CrVMoN<sub>3</sub> in P3m1, #156
functional: DFT (PBEsol)
remark: doubtful
density of states within about 0.2 eV of the Fermi level: 0.539 states/eV per atom
spin polarisation near the Fermi level: -19.77 %
shear modulus (Hill average): 142.6 GPa
Young's modulus (Hill average): 371.7 GPa
elastic constant C11: 529.7 GPa
elastic constant C12: 196.4 GPa

Tl3GaAlSb5 in Imm2, +0.8% biaxial strain in the (010) plane
functional: r2SCAN meta-GGA
density of states within about 0.2 eV of the Fermi level: 0.046 states/eV per atom
energy relative to the unstrained cell: 1.056 meV/atom
mean in-plane stress, positive in tension: 0.622 GPa

Ir<sub>7</sub>Pd<sub>2</sub> in P-31m, #162
functional: rVV10
density of states within about 0.2 eV of the Fermi level: 1.176 states/eV per atom

SmBi2O4Cl in P4/mmm
functional: PBEsol+U
density of states within about 0.2 eV of the Fermi level: 0.489 states/eV per atom
spin polarisation near the Fermi level: 100 %
largest spin moment on one atom: 5.023 μB

Ta<sub>2</sub>MoOs in Fm-3m, #225, biaxial ε<sub>∥</sub> = +1.5%, (111) plane
functional: r2SCAN meta-GGA
density of states within about 0.2 eV of the Fermi level: 0.231 states/eV per atom
mean Fermi velocity: 4.963 10⁵ m/s
energy relative to the unstrained cell: 10.16 meV/atom
mean in-plane stress, positive in tension: 6.665 GPa

CuAl<sub>6</sub> in C2/m, #12
functional: WC
density of states within about 0.2 eV of the Fermi level: 0.350 states/eV per atom

Pt4GeS4Se in R3m
functional: DFT-LDA
density of states within about 0.2 eV of the Fermi level: 0.501 states/eV per atom

Mg3Y3ZnSi2 in P-62m
functional: DFT-LDA
density of states within about 0.2 eV of the Fermi level: 0.486 states/eV per atom

Ti3Pd5 in P4/mmm, +2.4% uniaxial strain along [100], other dimensions held
functional: SOGGA
density of states within about 0.2 eV of the Fermi level: 0.666 states/eV per atom
energy relative to the unstrained cell: 5.392 meV/atom
uniaxial stress, positive in tension: 4.968 GPa

Ti<sub>3</sub>Co<sub>2</sub>Cu<sub>2</sub>Al in Pmm2, #25
functional: r2SCAN meta-GGA
density of states within about 0.2 eV of the Fermi level: 0.754 states/eV per atom
spin polarisation near the Fermi level: -4.94 %
largest spin moment on one atom: 1.407 μB

Cu<sub>2</sub>Au<sub>6</sub>In in Immm, #71
functional: r2SCAN+rVV10
density of states within about 0.2 eV of the Fermi level: 0.286 states/eV per atom

Ti<sub>4</sub>Fe<sub>5</sub>Ga in P4/mmm, #123
functional: HSE06 hybrid DFT
density of states within about 0.2 eV of the Fermi level: 0.168 states/eV per atom